First-principles data

| compound | symmetry | system | theory | remark | result |
|---|---|---|---|---|---|
| methylated amorphous SiO2 (a model of SiOCH), with 2.8 Si-CH3 and 1.4 OH per nm² | - | trimethylaluminium adsorbed, 1.45 nm² cell, gas at 10 Pa | transition-state theory on r2SCAN+rVV10 | not checked against measurements; one patch of a glass that a learned potential made; the slab may have a lower form | log10 of the equilibrium fractional coverage of the molecular (non-dissociated) precursor state at 250 °C, ignoring its reactions -4.8 |
| gas-phase reaction Nb(NtBu)(NEt2)3 → Nb(NtBu)(NEt2)2 + NEt2 | - | - | r2SCAN-D4//PBE0-D3(BJ) | not checked against measurements | BDE at 298 K 322.4 kJ mol⁻¹ |
| ZrLa3Sb5 | No. 193 | r2SCAN-optimized geometry | r2SCAN+SOC + Boltzmann transport with a constant mean free path | the same calculation in r2SCAN missed its lab check; without dispersion, so weakly bound layers or chains may lie too far apart; may not be converged; so anisotropic that a polycrystal's value can lie far from the mean | ordinary Hall effect (OHE) coefficient in a weak a-axis magnetic field at 295 K (negative for electrons) 6.91 ×10⁻¹⁰ m³/C; normal Hall coefficient at 295 K in a weak magnetic field parallel to c (negative for n-type conduction) 8.65 ×10⁻¹⁰ m³/C; orientation-averaged normal Hall coefficient at 295 K (low field, negative for n-type conduction) 7.49 ×10⁻¹⁰ m³/C |
| the gas-phase reaction HfCpCl3 + SiH3OH → Hf(OSiH3)Cl3 + CpH | - | second reactant: a molecular model of a lone silanol, in its smallest model; surface modeled: silica | transition-state theory with Eckart tunneling on r2SCAN-D4//ωB97X-D3(BJ) | not checked against measurements | log10(k∞/cm³ molecule⁻¹ s⁻¹) at 100 °C -21.7; log10(k∞/cm³ molecule⁻¹ s⁻¹) at 200 °C -20.4; log10(k∞/cm³ molecule⁻¹ s⁻¹) at 300 °C -19.5; log10(k∞/cm³ molecule⁻¹ s⁻¹) at 400 °C -18.8 |